| Crystal | Space group | System | Theory | Remark | Result |
|---|---|---|---|---|---|
| TaVPd2 | P4mm | - | rMS-RPBEl | - | calculated bandgap energy 0.00 eV |
| TaCrP | P-62m | - | HSE | - | calculated bandgap energy 0.00 eV |
| Sc2AuAg3 | P4mm | Pb-for-Ag substitution (PbAg) (next to 5 Ag and 5 Sc), 1 out of 12 | HSE | - | substitution energy 0.15 eV |
| ZrTiNi2InSb | Fdd2 | - | r²SCAN | doubtful | m_e* 0.65 m₀ |
| In3AlGa2P6 | Cm | - | HLE16 | - | mean high-frequency relative permittivity 8.126; long-wavelength index of refraction (isotropic average) 2.851 |
| Ga3AlN4 | Cm | (010) surface, 6.3 Å film | r²SCAN | - | electron affinity (EA) 3.64 eV |
| Ni2In3 | P-3m1 | Re-for-Ni substitution (ReNi), 1 out of 12 | GGA-PBEsol | doubtful | substitution energy 2.29 eV |
| Zr4Ti4CuAg3 | Cm | - | r²SCAN | - | density of states within about 0.4 eV of the Fermi energy 0.760 states/eV per atom; E_mix (ref. ZrTiAg and ZrTiCu, both I4mm) 14.38 meV atom⁻¹ |
| B8P2As2BiSb3 | Pm | - | HSE | - | volume 15.4 Å^3/atom |
| CdNbVO6 | Amm2 | - | WC | doubtful: it includes the strain energy of another functional's geometry | E_form -2.13 eV per atom |
| ordered HfSe1.5Te0.5 | P3m1 | P-for-Te substitution (PTe) (site 1 of 2), 1 out of 8 | HSE06+D3(BJ) | - | density of states within about 0.4 eV of the Fermi energy 0.085 states/eV per atom |
| La2PdAgGe2 | P-6m2 | (11-20) surface, 4.4 Å film | HSE | doubtful: it includes the strain energy of another functional's geometry | surface energy σ 1.11 J/m^2 |